Computed values

a single Au adatom on Al(111) by r2SCAN+rVV10 => shortest distance to an Al atom at the transition state of the lowest-barrier hop 2.43 angstrom, h_TS of the easiest hop (zero at the clean surface's outermost atom) 1.74 angstrom, unsigned Hirshfeld spin moment of the adatom in the transition state for the easiest hop 0.00 μB
Ru(0001), with a full layer of H in fcc hollows, F atom (in CHF; bonded to C) of reacted CF (turned into CHF (with H from the slab, on Ru)), coverage 0.99 per nm² by RPBE ΔSCF on r2SCAN+rVV10 geometries (remark: not checked against measurements; other products may be lower) => F 1s BE shift (after adding the work function of the surface without adsorbates, reference: F attached to H in HF vapor) -4.49 eV
an antiparallel bilayer of CdI2-type CaCl2 on InSe in AbbA BaC stacking, sites lettered from the bottom, anions in capitals, strained to a common lattice by HSE06 on r2SCAN+rVV10 geometries (remark: not checked against measurements) => valence band edge vs. the vacuum level above the top surface (at 0.22 of the way along Γ→K) -6.413 eV, wavefunction weight on layer 1 from the bottom at the valence band edge E_v 98 %, wavefunction weight on layer 2 from the bottom at the valence band edge E_v 2 %, CBM at Γ vs. vacuum (top surface) -4.072 eV, CBM weight on layer 1 from the bottom 98 %, CBM weight on layer 2 from the bottom 2 %
Ge(100)-(2×1)-H phase with all dimers doubly occupied as H–Ge–Ge–H, band of the antisymmetric Mo-O stretch of O bonded to Mo (one mode per cell) at the reacting site after the step Ge-H* + MoO2Cl2 → Ge-MoO2Cl* + HCl, 1.3 nm² cell by rev-vdW-DF2 (remark: not checked against measurements; the product may have lower forms) => infrared intensity per cell for polarization perpendicular to the surface 6.0 km/mol
pair of neutral O and Ir atoms in vacuum, lowest electronic state found, head-on collision, by centre-of-mass energy by scalar-relativistic r2SCAN (remark: not checked against measurements; lacks spin-orbit coupling, which matters here) => minimum approach distance at an energy of 1 eV 1.326 angstrom, minimum approach distance at an energy of 3 eV 1.290 angstrom, minimum approach distance at an energy of 10 eV 1.204 angstrom, minimum approach distance at an energy of 30 eV 1.068 angstrom, minimum approach distance at an energy of 100 eV 0.871 angstrom
am-InGaZnO4, In atom (bonded to 6 O at 2.06 to 2.50 Å), defect-free, quenched sample 7 by r2SCAN with semicore states (remark: such values missed their lab check, which had only other elements; a learned potential made the glass) => ¹¹⁵In quadrupolar coupling constant C_Q 337 MHz
4H-SiC, (F_C + P_C) complex, 4H polytype, charge +1, C1 symmetry by r2SCAN => F-Si bond distance at the defect site 1.631 angstrom, net spin magnetic moment 1 μB
Rh [Fm-3m, cubic], random distribution of Si on the Rh sublattice, 2.9 per 100 lattice sites by r2SCAN on PBEsol geometries => approximate relative contribution of rhodium to the PDOS at E_F 100 %, approximate relative contribution of silicon to the PDOS at E_F 0.0 %
gaseous AlMe2(CF3)⁺, doublet, cation of: dimethyl(trifluoromethyl)aluminium by ωB97X-D3(BJ) => minimum center–ligand bond length r(Al–C) 1.910 angstrom, longest Al(center)–C(ligand) distance 2.634 angstrom, smallest C–Al–C bond angle 97 °, widest C–Al–C angle 165 °
gas-phase ion-pair formation e⁻ + MoCl3(PMe3) → MoCl2(PMe3)⁺ + Cl⁻ + e⁻ by r2SCAN-D4//ωB97X-D3(BJ) (remark: not checked against measurements; a ground state's spin is unsure) => thermochemical reaction threshold ΔE(0 K) 6.85 eV
reaction Al(acac)(CH3)* → Al(acac)* + CH3* on Al-terminated θ-CuAl2(001) precovered with 10.9 O per nm², 1.46 nm² cell, acac: acetylacetonate by harmonic transition-state theory on r2SCAN+rVV10//rev-vdW-DF2 (remark: the same calculation in rev-vdW-DF2 missed its lab check on clean surfaces' barriers; the surface itself rearranges; the layer rearranges into a lower form than its reference; the layer has a lower arrangement that the search missed; the barrier may be too high, as the path starts above the reactants' lowest state; counts from the reactant's rearranged layer; the top may be too high, as its layer is in a higher form than the reactant's; may include a further rebuilding of the surface; the path may rise further; only an estimate, as no saddle converged) => log10 of the forward rate coefficient in s⁻¹ at 200 °C -4.8, log10 of the forward rate coefficient in s⁻¹ at 300 °C -2.3, log10 of the forward rate coefficient in s⁻¹ at 400 °C -0.5
Si(100)-(2×1) slab fully H-capped at the dimers, one H per dimer atom, etch step (*Si)2(*SiH)SiF + HF(g) → (*Si)2SiF2 + *SiH2 (HF breaking the Si-Si dimer bond; biaxially strained by -2%), 1.14 nm² cell by transition-state theory on HSE06-D3(BJ)//r2SCAN+rVV10 (remark: r2SCAN+rVV10 missed its lab check on barriers) => base-10 logarithm of the forward rate per unoccupied site in s⁻¹, from the gas at 1 Torr, 25 °C -17.2, base-10 logarithm of the forward rate per unoccupied site in s⁻¹, from the gas at 1 Torr, 250 °C -8.5, base-10 logarithm of the forward rate per unoccupied site in s⁻¹, from the gas at 1 Torr, 600 °C -3.7, log10 of the rate coefficient in s⁻¹ for crossing the activation barrier from the adsorbed state, 25 °C -12.4, log10 of the rate coefficient in s⁻¹ for crossing the activation barrier from the adsorbed state, 250 °C -1.7, log10 of the rate coefficient in s⁻¹ for crossing the activation barrier from the adsorbed state, 600 °C 4.0
aqueous-phase [SiF5(H2O)]−, octahedral, singlet by ωB97M-V/SMD//B3LYP-D4 with 12 explicit outer waters => total IAO charge on the outer water molecules 0.02 e
β-ZrF4(100), reaction Zr* + 4 F* + 4 CH3OH(g) → Zr vacancy + Zr(OCH3)4(g) + 4 HF(g) at a top Zr atom (originally bonded to 6 F), 1.54 nm² cell by r2SCAN+rVV10 (remark: this method missed its lab check on which materials etch) => ΔE_overall per atom removed 5.38 eV
gas-phase dissociative electron attachment e⁻ + HfCl4(NHMe2) → HfCl3(NHMe2) + Cl⁻ by ωB97M-V//ωB97X-D3(BJ) (remark: not checked against measurements) => thermochemical reaction threshold ΔE(0 K) 1.55 eV
the gas-phase reaction SiH3(OMe) → SiH2 + MeOH by ωB97M-V//PBE0-D3(BJ) (remark: not checked against measurements) => 298 K reaction enthalpy 308.7 kJ mol⁻¹, ΔG_r at 298 K and 1 bar 264 kJ mol⁻¹, ΔG_r at 500 K and 1 bar 233 kJ mol⁻¹, ΔG_r at 700 K and 1 bar 203 kJ mol⁻¹
monoclinic HfO2, point defect F_O, charge 0, spin 1/2, on the O site with 3 Hf at a mean 2.08 Å, about C1 symmetry, nucleus: Hf with 7 O at 2.05 to 2.24 Å, 3.38 Å from the atom with the most spin by HSE06 (remark: hardly checked against measurements for such a metal; the orbital term is left out, and may be large; the isotropic part lacks core polarization) => isotropic hyperfine coupling constant of ¹⁷⁷Hf 19.2 MHz, axial part (A∥ − A_iso)/2 of the ¹⁷⁷Hf hyperfine tensor -0.97 MHz
fluorinated wurtzite ZnO (10-10) surface with an F coverage of 11.9 nm⁻², reaction Zn* + F* + SiI4(g) → ZnI* + SiFI3(g) at a top Zn atom (originally bonded to 4 F and 1 O), 1.34 nm² cell by ωB97M-V//r2SCAN+rVV10 (remark: not checked against measurements; the surface is metastable, as it has a lower form) => ΔE_uptake of the ligand -1.45 eV
pair of neutral Se and Sr atoms in vacuum, lowest electronic state found, relative to the separate atoms by scalar-relativistic MP2 (remark: not checked against measurements) => interaction energy at a separation of 0.8 Å 392.6 eV, interaction energy at a separation of 0.9 Å 254.3 eV, interaction energy at a separation of 1 Å 169.7 eV, interaction energy at a separation of 1.1 Å 114.4 eV, interaction energy at a separation of 1.2 Å 77.20 eV, interaction energy at a separation of 1.3 Å 51.97 eV
SiH3N(CH3)2* → SiH2N(CH3)2* + H* on the Si-terminated C54-TiSi2(111) surface by rev-vdW-DF2 => Si-H bond length in the transition state (breaking bond) 1.74 angstrom, magnitude of the imaginary frequency at the transition state in the rigid-slab approximation 261 cm^-1, net QTAIM charge on the adsorbate in the transition state -0.52 e, ZPVE correction to the forward barrier height -0.02 eV
Br_Al in CoAl(110) (Al/Co-terminated, site depth 2.1 Å) by rev-vdW-DF2 => vertical position of Br above the clean surface's outermost atoms -1.82 angstrom, off-centre displacement of the bromine atom 0.30 angstrom, nearest Br–Co separation 2.25 angstrom, Bader charge on Br -0.41 e, largest atomic displacement in the host lattice 0.26 angstrom
wurtzite Zn0.67Mg0.33O containing 4.17 at.% calcium relative to total cations, stress-free, one quasi-random Zn30Mg16Ca2O48 cell by HSE06 (remark: this method missed its lab check) => computed band-gap energy (counting any defect levels) 3.38 eV
bare NiAl(110), surface Al atom (bonded to 6 Ni and 4 Al, and to Br of the adsorbate; 0.1 Å below the adsorbate-free surface's top heavy atom; one of 2 alike) beside reacted Br2 (split into 2 × Br (on Al and Ni)), coverage 1.08 per nm² by r2SCAN ΔSCF on r2SCAN+rVV10 geometries (remark: its lab check passed, but had no case like this; its calibration, in a metal, may not carry over; other products may be lower) => Fermi-referenced Al 2p3/2 XPS binding energy calibrated to a single measured peak 72.79 eV
the gas-phase ligand exchange Rh(CH2CHCHCH2)Cp + AlCl3 → Rh(CH2CHCHCH2)Cl + AlCpCl2 by transition-state theory with Eckart tunneling on PBE0-D3(BJ)//ωB97X-D3(BJ) (remark: not checked against measurements; in ωB97M-V at 300 °C it's limited by the products' separation, so only an upper bound; overstated, as the saddle lies below the reactants) => log10(k_∞/cm³ molecule⁻¹ s⁻¹) at 100 °C -27.3, log10(k_∞/cm³ molecule⁻¹ s⁻¹) at 200 °C -23.2, log10(k_∞/cm³ molecule⁻¹ s⁻¹) at 300 °C -20.5, log10(k_∞/cm³ molecule⁻¹ s⁻¹) at 400 °C -18.6